{"compound": "wurtzite AlN", "space_group": "P63mc", "system": "Sr on Al's site, net spin 1 μB at charge 0 and 0 μB at charge -1", "method": "r2SCAN + one-dimensional multiphonon theory with HSE06 coupling", "remark": "from an extrapolated curve; depends on where the coupling is taken; such values missed their lab check badly, and real capture can be far faster", "direct MPE hole capture cross section at room temperature (initial charge -1) [cm²]": 2.5e-14}
{"compound": "monoclinic ZrO₂", "space_group": "No. 14", "system": "niobium–chlorine complex (Nb_Zr–Cl_O), defect charge 0, spin quantum number 1, O lattice site coordinated to 3 Zr, ⟨d⟩ = 2.09 Å, point symmetry approx. C1", "method": "HSE", "sum of Cl atomic spin populations [electrons]": 0.05, "sum of Nb atomic spin populations [electrons]": 1.44, "sum of O atomic spin populations [electrons]": 0.39, "sum of Zr atomic spin populations [electrons]": 0.12}
{"compound": "Mn-for-Al substitution at the Σ3 (112)[11̄0] STGB of L1₂-ordered Al₃Sc", "system": "number of solute atoms per unit GB area = 0.61 nm⁻²", "method": "r²SCAN", "smallest distance between an manganese atom and any aluminum atom [angstrom]": 2.77, "smallest distance between an manganese atom and any scandium atom [angstrom]": 2.90, "Bader charge on the manganese solute [e]": -0.06, "segregation-induced normal expansion of the grain boundary, relative to the undecorated boundary [angstrom]": -0.01, "magnetic moment of the Mn solute [Bohr magnetons]": 3.84}
{"compound": "single Ca atom on freestanding 1T-HfSe₂ monolayer with two Se vacancies at nearest sites on opposite faces", "system": "relaxed adsorption geometry", "method": "r2SCAN+rVV10", "remark": "the spin state depends on the k-mesh", "m_Hirshfeld(Ca) [Bohr magnetons]": 0.03, "N↑ − N↓ [Bohr magnetons]": 2}
{"compound": "LaF₃(0001) slab", "system": "reaction La* + 3 F* + 3 Htfac(g) → La vacancy + La(tfac)3(g) + 3 HF(g) (tfac = trifluoroacetylacetonate) at a top La atom (originally bonded to 9 F), 1.33 nm² surface cell", "method": "ωB97M-V//r2SCAN+rVV10", "remark": "r2SCAN+rVV10 missed its lab check on which materials etch", "total reaction energy per atom removed [eV]": 5.28}
{"compound": "cubic GaP", "system": "niobium-for-gallium substitution (Nb_Ga), charge +1, spin 1/2, about D2d symmetry, nucleus: Nb with 4 P at 2.42 Å, part of the defect and with the most spin", "method": "r2SCAN on HSE06 geometries", "Voronoi atomic spin population ρ [electrons]": 0.792}
{"compound": "amorphous mixed oxide of indium, gallium and zinc in the atomic proportions 4:1:1", "system": "In atom (with a share of the trapped electrons; neighbours O at 2.05, 2.18 and 2.24 Å; nearest metal In at 2.69 Å; 2.12 Å from the defect) at an O vacancy holding one H (charge -1; as H on metal; the missing O was bonded to 4 In; nearest metals In at 1.8 Å, In at 2.1 Å, In at 2.5 Å, In at 2.5 Å and Ga at 3.4 Å)", "method": "LAK on r2SCAN geometries", "remark": "such values missed their lab check, which had only other elements; a learned potential made the glass; it may ionize in a larger cell; metals trap two of the electrons, and in HSE06 such forms are almost never as stable as charge +1", "¹¹⁵In quadrupolar coupling constant C_Q [MHz]": -415, "electric field gradient asymmetry parameter": 0.34}
{"compound": "amorphous indium tungsten zinc oxide (In:W:Zn = 3:1:2 in atomic ratio) with interstitial hydrogen", "system": "mean across samples", "method": "DD-PBE0 + transition-state theory with r2SCAN prefactors", "remark": "a learned potential made the glass; the activation energy is too high, to judge by measurements on In-Ga-Zn oxides", "log10 of the effective defect diffusivity in cm²/s at 100 °C, Fermi level at the conduction band minimum, including trapping at charge -1": -29.3, "log10 of the effective defect diffusivity in cm²/s at 200 °C, Fermi level at the conduction band minimum, including trapping at charge -1": -23.3, "log10 of the effective defect diffusivity in cm²/s at 300 °C, Fermi level at the conduction band minimum, including trapping at charge -1": -19.4, "log10 of the effective defect diffusivity in cm²/s at 400 °C, Fermi level at the conduction band minimum, including trapping at charge -1": -16.7}